Within r2SCAN ΔSCF on r2SCAN+rVV10 geometries, a C atom (in C7H17HfN2O2; bonded to H and 2 O) of the adsorbed product of the step O-Hf(NEtMe)3* + HCOOH → O-Hf(NEtMe)2(O2CH)* + HNEtMe (earlier: Hf(NEtMe)4 binds at O-H and loses NEtMe as HNEtMe) on (101) surface of α-cristobalite SiO₂ with a single-silanol density of 4.9 nm⁻² (at a coverage of 0.61/nm²) (remark: its lab check passed, but had no case like this; the product may have lower forms; less sure, as electrons probably drifted into a level that the hole pulls down) is found to have a C 1s core ionization energy (relative to the vacuum level of the surface with no adsorbate, calibrated using one experimental peak) of 294.40 eV.